(001) cubic GdP surface (No. 225), 11.3 Å thin film
functional: DFT-LDA
magnetic moment: 3.51 μ_B/atom